Computed values

## PZT 50/50 (Pb₂ZrTiO₆) (I4mm, tetragonal)
DFT (PBEsol) results
formation energy: -2.5 eV/atom

## MoSeTe (R3m, rhombohedral)
DFT (r2SCAN) results
remark: doubtful: it includes the strain energy of another functional's geometry
formation energy: -0.5 eV/atom

## CdI2-type magnesium iodide
DFT (LDA) results
formation energy: -1.5 eV/atom
experimental value: formation enthalpy = -86 kcal/mol (298 K)

## lithium oxide (Li₂O) (Fm3̄m, cubic)
DFT (PBEsol) results
remark: doubtful: it includes the strain energy of another functional's geometry
formation energy: -1.9 eV/atom
experimental value: formation enthalpy = -142.4 kcal/mol (fluorite type, 298 K)

## NiAg (P-6m2)
DFT (r2SCAN) results
formation energy: 0.3 eV/atom

## NiCu₄Al₅ (Cm, monoclinic)
DFT (r2SCAN) results
formation energy: -0.3 eV/atom

## Sn₂Si₂SSe₇ (P1, triclinic)
DFT (PBEsol) results
remark: doubtful: it includes the strain energy of another functional's geometry
formation energy: -0.4 eV/atom

## vanadyl molybdate (VMoO₅) (P4/n, tetragonal)
vdW-DF-cx results
remark: doubtful: it includes the strain energy of another functional's geometry
formation energy: -2.3 eV/atom

## ilmenite-type zinc metastannate
SevenNet-l3i5+D3(BJ) (machine-learned potential) results
formation energy: -1.6 eV/atom

## YGaO₃ (R3c, rhombohedral)
SevenNet-l3i5 (machine-learned potential) results
formation energy: -2.7 eV/atom

## BaLaCuBO₅ (P4bm, tetragonal)
DFT (PBE) results
remark: doubtful: it includes the strain energy of another functional's geometry
formation energy: -2.6 eV/atom

## NbPO5 (P4/nmm)
DFT (PBEsol) results
formation energy: -2.5 eV/atom

## Ni4GeSi (Pmn21)
PET-OMat-S (machine-learned potential) results
formation energy: -0.4 eV/atom

## KRb₂Au₃Sb₂ (R3̄m, rhombohedral)
DFT (PBEsol) results
formation energy: -0.4 eV/atom

## nickel hydride (NiH) (Fm3̄m, cubic)
WC results
remark: doubtful: it includes the strain energy of another functional's geometry
formation energy: -0.1 eV/atom
experimental value: formation enthalpy = -4.4 kJ/mol

## GaAlO₃ (R3̄c, rhombohedral)
MACE-MPA-0 (machine-learned potential) results
formation energy: -2.5 eV/atom